Simulation summary

Task: estimate the DFT (r2SCAN) result for yttrium gold fluoride (YAuF6) [C2/c].
Answer: total magnetic moment per atom 0.00 Bohr magnetons per atom

Q: What does DFT (r2SCAN) give for the (10-12) facet of Ti-Cu-Al compound Ti2Cu3Al [P63/mmc]?
A: The work function φ is 3.77 eV.

Task: estimate the r²SCAN+U result for nickel aluminum oxide (Ni2Al6O11) [P-3] (elements: metals).
Answer: lowest formation energy of an A_B + B_A antisite defect pair 0.39 eV

Task: estimate the hybrid DFT (HSE06) result for K6 Mg1 Pb1 S12 Sc4 [P2/m].
Answer: computed bandgap energy 1.22 eV

Task: estimate the r²SCAN+U result for cadmium gallium molybdenum oxide (CdGaMoO4) [R3m].
Answer: D_calc 6.50 g/cm^3

Task: estimate the DFT (r2SCAN) result for Na2TcPb [F-43m].
Answer: maximum magnetic moment on an individual atom 3.17 μB, magnetisation μ_0M 0.00 T, Fermi-level spin polarization magnitude 0.00 % and energy by which FM order is favored over the best competing order -59 meV per magnetic atom

Task: estimate the DFT (r2SCAN) result for mercury nickel oxide (Hg5Ni3O8) [R-3m].
Answer: enthalpy of formation -0.63 eV/atom

Q: What does DFT (r2SCAN) give for the Co-Pt-Be-Ga compound Co2Pt8Be7Ga3 [Pmmm] (spin polarization neglected)?
A: The shear modulus of elasticity is 77.7 GPa and the tensile modulus is 208 GPa.